Computed values

Rb4HfS4 [I-42m, tetragonal], at 2 GPa / rMGGAC / calculated band-gap energy 3.65 eV
TaRhCu2 [Pmmn, orthorhombic] / PBEsol / calculated band-gap energy 0.00 eV
Sr2RhCdN [P4/mmm, tetragonal], -2% uniaxial strain along [001] / MN15-L / calculated band-gap energy 0.00 eV
Mn5AlSi4 [P4/mmm, tetragonal] / OFR2 / calculated band-gap energy 0.00 eV